Calculated properties

At the DD-PBE0 on HSE06 geometries level, a substitutional chromium atom (CrSi) in c-elemental silicon (charge 0, spin 1, about Td symmetry, nucleus: Si with 4 Si at 2.35 to 2.36 Å, 3.87 Å from the atom with the most spin, mean of 12 alike) (remark: may be spin-contaminated) shows a Voronoi spin population of the atom of -0.007 electrons.
According to r2SCAN on HSE06 geometries, hafnium-site titanium (TiHf) in monoclinic hafnium dioxide (P2_1/c) (charge -2, spin 1, about C1 symmetry, nucleus: Hf with 7 O at 2.04 to 2.28 Å, 3.38 Å from the atom with the most spin) has a Voronoi spin population of the atom of 0.018 electrons.